Simulation summary

## Nb atom at the [1-100]-axis symmetric tilt grain boundary on the (11-22) plane of hcp Ru, area per solute atom of 0.95 nm²
r2SCAN meta-GGA results
remark: this method missed its lab check
lowest segregation energy, referenced to a substitutional site in bulk Ru (negative values favour segregation): -0.35 eV